1. an O vacancy near the interface of Al2O3 on As-terminated GaAs(001), 4.0 Å into the amorphous Al2O3 from interface 1, the upper As-terminated (001) face of GaAs against Al2O3, at a site bonded to 3 Al: TASK (remark: one site in one model; not converged with the cell's size; a lower structure may be missing; the same calculation in HSE06 missed its lab check) +2/0 trap level above the GaAs valence band edge 0.05 eV